1. Bi2F7 (P2_1/m): HSE06 computed smallest valence-to-conduction band separation at the same k-point 2.91 eV, computed SOC-corrected band gap 2.89 eV, computed min. direct gap (incl. SOC) 2.99 eV
2. IrTiGe (P-6m2): r2SCAN E_f -0.75 eV/atom
3. Ga3Ge (P4/mmm): r2SCAN electron occupation of the 4s subshell per gallium atom 1.2, centre of gravity of the occupied Ga 4s states with respect to the Fermi energy -5.23 eV, electron occupation of the 4p subshell per gallium atom 1.8, centre of gravity of the occupied Ga 4p states with respect to the Fermi energy -4.52 eV, electron occupation of the 4s subshell per germanium atom 1.6, centre of gravity of the occupied Ge 4s states with respect to the Fermi energy -7.47 eV
4. IrRhFeV (I-4m2): r2SCAN imaginary part of the interband dielectric function at 3 eV 26, imaginary part of the interband dielectric function at 5 eV 8.5
5. GaIn2Mg4 (Immm): r2SCAN E_f -0.07 eV/atom
6. Ag4Al3 (C2/m): r2SCAN real part of the dielectric function at 633 nm -19, imaginary part of the relative permittivity at 633 nm 20
7. Pu2LaRb3Se6 (C2/m): r2SCAN+rVV10 mean atomic volume 32.4 Å3/atom
8. CdCaGe (P-62m): r2SCAN (remark: metallic, and in good metals electrons carry most of the heat) ratio of bulk to shear moduli (K/G) 1.35, longitudinal speed of sound 4.53 km/s, shear wave velocity 2.77 km/s, Debye sound velocity v_D 3.05 km/s, Debye characteristic temperature 320 K, κ_ph,min 0.69 W m-1 K-1
9. Al6Ag (R-3m): r2SCAN mean atomic volume 16.1 Å3/atom
10. Pd12Cu6Sn (R-3): r2SCAN E_f -0.16 eV/atom
11. ZnAuZr2 (P4/mmm): r2SCAN magnitude of the Zn quadrupole coupling constant 7.67 MHz, frequency of the uppermost Zn NQR line 2.30 MHz
12. YIr2Sn2 (P4/nmm): r2SCAN electron occupation of the 4d subshell per yttrium atom 1.9, centre of gravity of the occupied Y 4d states with respect to the Fermi energy -2.46 eV, electron occupation of the 5d subshell per iridium atom 8.2, centre of gravity of the occupied Ir 5d states with respect to the Fermi energy -2.67 eV, electron occupation of the 5s subshell per tin atom 1.3, centre of gravity of the occupied Sn 5s states with respect to the Fermi energy -8.32 eV